Simulation summary

Task: estimate the GGA-PBEsol result for NaKGeF6 in F-43m.
Answer: softest optical mode frequency at q = 0 (negative if unstable) 31.39 cm^-1, relative permittivity ε_r (electronic contribution, averaged over directions) 1.903, mean long-wavelength refractive index 1.380 and signed birefringence (n_ε − n_ω) 0.000

Task: estimate the r2SCAN meta-GGA result for CoSO4 in Cmcm (at 1.5 GPa).
Answer: softest optical mode frequency at q = 0 (negative if unstable) 95.85 cm^-1